DFT results

formula	symmetry	functional	remark	result
Zn3Pt2Zr	P6/mmm	DFT (r2SCAN)	-	imaginary part of the dielectric constant due to interband transitions at 3 eV 10; imaginary part of the dielectric constant due to interband transitions at 5 eV 9.3
PdAu3Zn2	C2/m	DFT (r2SCAN)	-	average atomic basin volume of palladium from Bader analysis 17.3 Å³; average atomic basin volume of gold from Bader analysis 19.6 Å³; average atomic basin volume of zinc from Bader analysis 11.3 Å³
Pt9Sc5Si7	P-6	DFT (r2SCAN)	-	imaginary part of the dielectric constant due to interband transitions at 0.5 eV 21; imaginary part of the dielectric constant due to interband transitions at 0.75 eV 16; imaginary part of the dielectric constant due to interband transitions at 1 eV 16; imaginary part of the dielectric constant due to interband transitions at 1.25 eV 23; imaginary part of the dielectric constant due to interband transitions at 1.5 eV 22; imaginary part of the dielectric constant due to interband transitions at 2 eV 24
Ga2Ni4Y2Ba	C2/m	DFT (r2SCAN)	-	absorption cross section per unit volume of a small sphere in water from 400 to 700 nm 20 μm²/μm³; absorption cross section per unit volume of a small sphere in water from 700 to 1350 nm 6.1 μm²/μm³
Ag2Pt2Pd5	P-1	DFT (r2SCAN)	-	magnetization M 0.2 μB/atom
TaLaCa2O6	Pc	DFT (r2SCAN)	-	electron effective mass along the b axis 1.4 m_0; m_e* (⊥ ab) 1.9 m_0; m_e*[100] 2.4 m_0
Ca10Si3O24S3F2	P-6	DFT (r2SCAN)	-	m_n* parallel to the (001) plane 0.54 m_0; electron effective mass along [001] 0.58 m_0
LaSc5Ag4	P4/mmm	DFT (r2SCAN)	metallic, and in good metals electrons carry most of the heat	bulk/shear modulus ratio 2.07; longitudinal speed of sound 4.25 km s⁻¹; transverse sound velocity 2.30 km s⁻¹; mean sound speed 2.57 km s⁻¹; T_Debye 273 K; amorphous limit of the lattice thermal conductivity 0.63 W m-1 K-1